First-principles data

Crystal  Space group  System  Theory  Density of states within about 0.4 eV of the Fermi energy [states/eV per atom]
TaMo3  P-1, no. 2  Nb-on-Mo substitution (Nb_Mo) (site 3 of 4), 1/24 substitution  HSE06 hybrid DFT  0.393